Simulation summary

According to DFT-HSE06, Rb₂SmTmO₄ (space group P2/m, #10) (remark: 4f levels left out) has a theoretical band gap Eg of 4.87 eV. At the DFT-r2SCAN level, Co₂NiPt₃ (space group Cmmm, #65) (remark: metallic, and in good metals electrons carry most of the heat) shows a ratio of bulk to shear moduli (K/G) of 2.18, a vl of 4.81 km/s, a transverse sound velocity of 2.56 km/s, a Debye velocity of 2.87 km/s, a Debye temperature of 360 K and a minimum lattice contribution to the thermal conductivity of 0.99 W m-1 K-1. At the DFT-r2SCAN level, V₁₅WFe₄ (space group P4/mmm, #123) shows a ρ × λ (worst axis) of 13.6 ×10⁻¹⁶ Ω m² and a current spin polarization of -38 %. According to DFT-r2SCAN, Si₂BAs (space group I-42d, #122) has a number of electrons in occupied 3p states per Si atom of 2.4, an occupied Si 3p band center relative to the valence band maximum of -4.68 eV, a number of electrons in occupied 2p states per B atom of 3.0, an occupied B 2p band center relative to the valence band maximum of -3.71 eV, a number of electrons in occupied 4s states per As atom of 1.5 and an occupied As 4s band center relative to the valence band maximum of -11.90 eV. At the r²SCAN+U level, FrNi(SeO₄)₂ (space group P-1, #2) shows a DOS effective mass md* of the conduction band of 8.7 m_e, a Nc at 300 K of 6.4e+20 per cm³, a spacing of the two lowest conduction bands in the spin channel of the CBM of 1.97 eV, a hole effective mass mh* of 8.3 m_e, a hole DOS effective mass of 7.7 m_e and a NV (300 K) of 5.3e+20 per cm³. According to DFT-r2SCAN, TiW₃P₄ (space group Pm, #6) (remark: metallic, and in good metals electrons carry most of the heat) has a ratio of bulk to shear moduli (K/G) of 1.61, a vl of 5.82 km/s, a transverse sound velocity of 3.40 km/s, a Debye velocity of 3.77 km/s, a Debye temperature of 457 K and a minimum lattice contribution to the thermal conductivity of 1.2 W m-1 K-1. At the DFT-HSE06 level, Na₃AlTe₃ (space group P2₁/c, #14) shows a theoretical band gap Eg of 2.87 eV. As measured, Ta2O5 (phase not stated) has a refractive index of 2.24 (single crystal, at 514.5 nm) and an electronic permittivity of 4.84 (from refractive index squared). According to r²SCAN shifted to the HSE06 gap, Ta₂O₅ (space group C2, #5) has a zero-frequency electronic refractive index of 2.28, a clamped-ion dielectric permittivity ε(∞) of 5.19, a refractive index at 589 nm of 2.34, a long-wavelength Δn of 0.266, an optical birefringence at 589 nm of 0.288 and a νd of 28.